crystal & case & method & remark & result \\
\hline
InGaZnO4 in the amorphous phase & Ga atom (bonded to 4 O; 3.12 Å from the defect) at interstitial H (charge -1; as H on metal; nearest metals In at 1.9 Å, Ga at 2.0 Å, Zn at 2.6 Å, Ga at 3.1 Å and Zn at 3.4 Å) & r²SCAN & such values missed their lab check; a learned potential made the glass; usually not the lowest form at this charge & C_Q (e²qQ/h) of ⁷¹Ga 22.4 MHz; electric field gradient asymmetry parameter 0.09 \\
gallium zinc oxide (amorphous, 1 Ga per 2 Zn) & Ga atom (bonded to 4 O at 1.81 to 1.89 Å), undefected host, quenched structure no. 2 & LAK on r²SCAN geometries & such values missed their lab check; a learned potential made the glass & C_Q (e²qQ/h) of ⁷¹Ga -7.7 MHz \\
Ga2O3 in the amorphous phase & Ga atom (bonded to 4 O; 3.16 Å from the defect) at an O vacancy (charge 0; the missing O was bonded to 3 Ga; nearest metals Ga at 1.3 Å, Ga at 1.7 Å, Ga at 3.0 Å, Ga at 3.2 Å and Ga at 3.3 Å) & LAK on r²SCAN geometries & such values missed their lab check; a learned potential made the glass; includes a lasting rearrangement of the glass & C_Q (e²qQ/h) of ⁷¹Ga 19.1 MHz \\
gallium zinc oxide (amorphous, 5 Ga per 1 Zn) & Ga atom (bonded to 5 O at 1.88 to 2.11 Å), undefected host, quenched structure no. 1 & r²SCAN & such values missed their lab check; a learned potential made the glass & C_Q (e²qQ/h) of ⁷¹Ga -10.9 MHz; electric field gradient asymmetry parameter 0.59 \\
indium gallium oxide (amorphous, 1 In per 5 Ga) & Ga atom (bonded to 4 O at 1.84 to 1.90 Å), undefected host, quenched structure no. 1 & r²SCAN & such values missed their lab check; a learned potential made the glass & C_Q (e²qQ/h) of ⁷¹Ga 20.5 MHz; electric field gradient asymmetry parameter 0.15 \\
amorphous multicomponent oxide with In, Ga and Zn cations in a mole ratio of 2:2:1 & Ga atom (bonded to 5 O; 2.78 Å from the defect) at interstitial H (charge -1; as H on metal; nearest metals In at 1.9 Å, In at 2.0 Å, Ga at 2.8 Å, Ga at 3.0 Å and In at 3.3 Å) & LAK on r²SCAN geometries & such values missed their lab check; a learned potential made the glass; usually not the lowest form at this charge & C_Q (e²qQ/h) of ⁷¹Ga 14.1 MHz \\
amorphous In-Ga-Zn oxide (In:Ga:Zn = 3:1:2) & Ga atom (bonded to 4 O; 3.25 Å from the defect) at an O vacancy (charge +2; the missing O was bonded to 1 In, 1 Ga and 2 Zn; nearest metals Zn at 2.3 Å, In at 2.7 Å, Zn at 2.7 Å, Ga at 2.9 Å and Ga at 3.3 Å) & r²SCAN & such values missed their lab check; a learned potential made the glass & C_Q (e²qQ/h) of ⁷¹Ga 11.6 MHz; electric field gradient asymmetry parameter 0.65 \\
amorphous multicomponent oxide with In, Ga and Zn cations in a mole ratio of 1:1:2 & Ga atom (neighbours O at 1.83, 1.91, 1.99, 2.03 and 2.20 Å; nearest metal Zn at 2.98 Å; 2.49 Å from the defect) at an O vacancy (charge +2; the missing O was bonded to 1 In, 1 Ga and 2 Zn; nearest metals Zn at 1.7 Å, In at 2.3 Å, Ga at 2.5 Å, Zn at 3.1 Å and Zn at 3.3 Å) & HSE06 on r²SCAN geometries & such values missed their lab check; a learned potential made the glass; includes a lasting rearrangement of the glass & C_Q (e²qQ/h) of ⁷¹Ga -28.2 MHz; electric field gradient asymmetry parameter 0.35 \\